First-principles data

We ran PBE+D3(BJ) on a sheet of ZrS2 (two layers, turned 180°, S over a deeper S) and found that its ionization energy is 6.35 eV.

When HfZr₃C₂N₂ (Pmm2) (superlattice, 2/2 stacking) is calculated with MACE-MPA-0 (machine-learned potential), the bulk modulus is 260 GPa.

We ran DFT-PBEsol on NaLiAs2Se4 (Cm) (1 + 1 superlattice) and found that its volume is 22.4 Å³/atom.

We ran rSCAN on TaNbAsP (Imm2) (superlattice, 1/1 stacking) and found that its formation energy is -0.92 eV/atom.